Calculated properties

compound & symmetry & system & method & remark & result \\
\hline
CaCrTeO6 & P-31c & - & r2SCAN & - & density ρ 4.65 g/cm^3; signed distance to the hull of all other phases (positive above) 17 meV per atom; E_coh per atom 4.81 eV per atom \\
CrCo3 & P-6m2 & - & r2SCAN & - & largest atomic magnetic moment 1.90 μB; spontaneous magnetization 1.13 T; unsigned degree of spin polarisation at EF 31 %; energy of the lowest non-ferromagnetic order relative to the ferromagnetic state 44 meV per magnetic atom \\
NaLa5Mg4W4O24 & Cm & - & r2SCAN+rVV10 & - & formation energy -3.09 eV per atom \\
Mn2InCr3Se8 & R-3m & (0001) surface & r2SCAN & - & WF 5.18 eV \\
CuNiV4O12 & P-1 & - & r2SCAN+U & without LO-TO splitting & highest Γ-point phonon frequency 971 cm⁻¹ \\
strontianite (SrCO3) & - & - & HSE06+D3 & - & net spin moment 0.00 Bohr magnetons per atom \\
Ag2MgGeSe4 & I-4 & - & r2SCAN+rVV10 & - & LTC in the direction of easiest heat flow at 300 K from the phonon Boltzmann equation at the r2SCAN level 0.43 W/(m·K) \\
α-SrGeO3 & - & temperature: 300 & Boltzmann equation in PBEsol & - & isotropic average of κph at T = 300 K from the Peierls-Boltzmann equation at the PBEsol level 1.89 W/(m·K); smallest principal value of the PBEsol BTE lattice thermal conductivity tensor at 300 K 1.63 W/(m·K); ratio of κph in the most conductive direction to that in the least conductive (300 K, Boltzmann equation, PBEsol) 1.47; average phonon linewidth-to-frequency ratio at 300 K from the Boltzmann transport equation with PBEsol 4.70 %; coherence fraction κC/κL at 300 K (PBEsol, BTE) 21.00 % \\